Computed values

HSE06 hybrid DFT predicts that CoNiAlSi2 [P21/m] (remark: doubtful: it includes the strain energy of another functional's geometry) has an energy relative to the P2/c ordering of 3.668 meV atom⁻¹.

HSE06 hybrid DFT predicts that In₄HgTe₃ [Pmmm, no. 47] (remark: doubtful: it includes the strain energy of another functional's geometry) has an energy relative to the P2/c ordering of 17.62 meV atom⁻¹.

r2SCAN+SOC predicts that VTaS₄ [Pnc2, no. 30] (remark: doubtful: it includes the strain energy of another functional's geometry) has an energy relative to the P2/c ordering of 1.415 meV atom⁻¹.

TPSSh predicts that Sn3GeTe4 [Fmmm] (remark: doubtful: it includes the strain energy of another functional's geometry) has an energy relative to the P2/c ordering of 0.68 meV atom⁻¹.